Computed values

| formula | symmetry | system | theory | result |
|---|---|---|---|---|
| YLi5F8 | I-4m2 | on the lattice of LaLi5F8 | MN12-SX | calculated E_gap 9.11 eV |
| In₇N₂P₄As | R3m, No. 160 | -1.5% [112̄0] uniaxial strain | r2SCAN+D4 | mean atomic volume 22.7 A^3/atom |